DFT results

Calculations on [Zn(C3H4N2)2(OH)(H2O)2]⁺(aq) (trigonal bipyramidal, singlet, ligand bound by 2 ring N, protonated at ring N ×2; ligand, in any protonation state: pyrazole) with ωB97M-V/SMD//B3LYP-D4 with no outer waters yield a HOMO energy of -9.872 eV, a LUMO energy (may be a diffuse state) of 0.518 eV, a continuum solvation energy of -288.6 kJ/mol and a dipole moment (about the center of mass) of 8.05 D. With ωB97M-V/SMD//B3LYP-D4 with no outer waters, we obtain for the aqueous [Ni(C10H13N2O8)]⁻ ion (distorted octahedral, triplet, ligand bound by 2 amine N and 4 carboxyl O, protonated at carboxyl O; ligand, in any protonation state: ethylenediaminetetraacetate) a HOMO energy of -8.965 eV, a LUMO energy (may be a diffuse state) of 0.881 eV, a continuum solvation energy of -378.4 kJ/mol and a dipole moment (about the center of mass) of 19.85 D. Calculations on [Pt(C10H12N2O8)]²⁻(aq) (square planar, singlet, ligand bound by 2 amine N and 2 carboxyl O; ligand, in any protonation state: ethylenediaminetetraacetate) with ωB97M-V/SMD//B3LYP-D4 with no outer waters yield a HOMO energy of -9.018 eV, a LUMO energy (may be a diffuse state) of 0.803 eV, a continuum solvation energy of -720.2 kJ/mol and a dipole moment (about the center of mass) of 12.44 D. With ωB97M-V/SMD//B3LYP-D4 with no outer waters, we obtain for the aqueous [Ta(C2O4)3(H2O)2]⁻ ion (dodecahedral, singlet, ligand bound by 6 carboxyl O; ligand, in any protonation state: oxalate) a HOMO energy of -10.353 eV, a LUMO energy (may be a diffuse state) of -0.750 eV, a continuum solvation energy of -374.9 kJ/mol and a dipole moment (about the center of mass) of 21.37 D.